First-principles data

## tetragonal Mg2HgZnO4 [P4/mmm], (100) plane strained biaxially by +1.5%
revTPSS results
density of states N(E) averaged over approximately E_F ± 0.2 eV: 0.088 states/eV per atom

## AgAu2Sb [R-3m], at 4.5 GPa
LDA results
density of states N(E) averaged over approximately E_F ± 0.2 eV: 0.401 states/eV per atom